Calculated properties

With r2SCAN+U, we obtain for F7K2Mn2Rb [#139] a calculated direct gap Eg^dir of 4.16 eV.
Calculations on CaNi2O4 [#13] with r2SCAN+U yield a ΔE_hull of 7 meV atom⁻¹ and a ρ of 4.70 g/cm³.
Calculations on C4H12O3P2 [#15] with r2SCAN+rVV10 yield a mean on-site force constant Φii of C of 775 N/m, a mean on-site force constant Φii of H of 221 N/m, a mean on-site force constant Φii of P of 857 N/m and a mean on-site force constant Φii of O of 353 N/m.
Calculations on electron transport in S4Sn3 [#12] with HSE06 + spin-orbit coupling yield a peak thermoelectric power factor per relaxation time at 300 K of 14 ×10¹⁰ W/(m K² s), a peak thermoelectric power factor per relaxation time at 600 K of 41 ×10¹⁰ W/(m K² s) and a peak thermoelectric power factor per relaxation time at 900 K of 65 ×10¹⁰ W/(m K² s).
With r2SCAN, we obtain for Li5O6Re [#12] (T = 300 K) a frequency below which phonons contribute 50% of κL in 100 nm grains of 89 cm-1 and a frequency below which phonons contribute 90% of κL in 100 nm grains of 352 cm-1.
Calculations on AgAu2PS4 [#23] with r2SCAN (remark: signs depend on the cell's orientation) yield a frequency-doubling coefficient d14 of 19.9 pm/V.
Calculations on mobile holes (h⁺) in KPSe5Ti [#12] with r2SCAN + spin-orbit coupling (remark: The undoped crystal's own electrons and holes change the coefficient by 10 μV/K or more up to 10¹⁹ per cm³ at 900 K, and the second set's often at heavier doping and lower temperature too. Those values hang on the gap, and on giving electrons and holes the same relaxation time. r2SCAN usually makes a gap too narrow. HSE06 gives these bands a gap of 1.63 eV) yield a peak thermoelectric power factor per relaxation time at 300 K of 9.1 ×10¹⁰ W/(m K² s), a peak thermoelectric power factor per relaxation time at 600 K of 15 ×10¹⁰ W/(m K² s) and a peak thermoelectric power factor per relaxation time at 900 K of 18 ×10¹⁰ W/(m K² s).
With HSE06, we obtain for CrO6SrTe [#163] an optical permittivity ε_opt of 3.74, an optical index n of 1.93, a birefringence of 0.310, a below-bandgap Fresnel reflectance of 0.101 and an electronic part of the polarisability (αel) of 14.0 Å³ per formula unit.